DFT results

We ran LAK on C_i in an m-ZrO₂(010) stack between TiN(001) electrodes with 5.5 O/nm² in excess (1.3 Å from the electrode's outer plane at interface 1, 9.2×10¹³ per cm²) (remark: one site in one model; not checked against measurements) and found that its formation energy at the electrode's Fermi level (against graphite) is 3.00 eV. When interstitial H in a stack of monoclinic HfO2(010) between W(110) electrodes with 5.6 more O per nm² (1.3 Å from the electrode's outer plane at interface 1, 9.4×10¹³ per cm²) is calculated with LAK (remark: one site in one model; not checked against measurements), the E_f at the electrode's EF (H₂ molecule reference) is -0.54 eV. When C_O in orthorhombic Hf₀.₅Zr₀.₅O₂ between TiN(111) electrodes with 5.6 extra O per nm² (6.7 Å from the electrode's outer plane at interface 1, in the orthorhombic Hf0.5Zr0.5O2, at a site bonded to 2 Hf + 1 Zr, 6.3×10¹³ per cm²) is calculated with r2SCAN meta-GGA (remark: one site in one model; includes a wider rearrangement of the stack; not checked against measurements), the energy of formation with respect to graphite and isolated O₂ molecules, with the Fermi level set by the electrode is 5.87 eV. We ran DFT (PBEsol) on a Ti vacancy in a stack of amorphous HfO2 between TiN(001) electrodes with 5.2 more O per nm² (in the electrode's outer plane at interface 1, at a site bonded to 5 N + 1 O, 8.6×10¹³ per cm²) (remark: one site in one model; includes another atom's leaving its site; not checked against measurements) and found that its formation energy at the electrode's Fermi level (against hcp Ti) is 5.02 eV. We ran r2SCAN meta-GGA on the Cl_O substitution in the Ti₃AlC(001)/amorphous HfO₂/Ti₃AlC(001) sandwich (1.9 Å from the electrode's outer plane at interface 1, at a site bonded to 1 Al + 2 Hf, 7.2×10¹³ per cm²) (remark: one site in one model; includes a wider rearrangement of the stack; not checked against measurements) and found that its defect formation energy, EF set by the metal electrode, μ from the total energies of the Cl₂ and O₂ molecules is 4.21 eV. We ran r2SCAN meta-GGA on H_O in the Ru(0001)/a-SiO₂/Ru(0001) stack with 1.1 excess O per nm² (10.3 Å from the electrode's outer plane at interface 1, in the amorphous SiO2, at a site bonded to 2 Si, 10.5×10¹³ per cm²) (remark: one site in one model; a lone defect's would differ; not checked against measurements) and found that its defect formation energy, EF set by the metal electrode, μ from the total energies of the H₂ and O₂ molecules is 6.28 eV. When Mo on Al's site in a stack of amorphous Al2O3 between Mo(110) electrodes with 6.2 more O per nm² (9.5 Å from the electrode's outer plane at interface 2, in the amorphous Al2O3, at a site bonded to 4 O, 8.9×10¹³ per cm²) is calculated with LAK (remark: one site in one model; includes a wider rearrangement of the stack; not checked against measurements), the formation energy at the electrode's Fermi level (against bcc Mo and fcc Al) is 5.45 eV. We ran HSE06 hybrid DFT on Al substituting for Ta in a stack of amorphous HfO₂ sandwiched between TaN(001) electrodes, with 4.8 nm⁻² of excess O (in the electrode's outer plane at interface 1, at a site bonded to 5 N + 1 O, 8.0×10¹³ per cm²) (remark: one site in one model; a hybrid's energy for a metal is a doubtful reference; not checked against measurements) and found that its formation energy at the electrode's Fermi level (against fcc Al and bcc Ta) is -0.23 eV. We ran LAK on an oxygen vacancy in a stack of a-Al₂O₃ between two TiN(001) electrodes (3.5 Å from the electrode's outer plane at interface 2, in the amorphous Al2O3, at a site bonded to 3 Al, 8.6×10¹³ per cm²) (remark: one site in one model; not checked against measurements) and found that its E_f at the electrode's EF (O₂ molecule reference) is 6.37 eV, its ΔE for O scavenging from this site into an inner N site of the electrode, displaced N towards or into the interface (negative if favourable) is 6.94 eV, its O scavenging energy, site to pre-existing electrode N vacancy (negative if favorable) is 1.87 eV and its O transfer energy from this site to the nearer interface (negative = favourable) is 1.69 eV.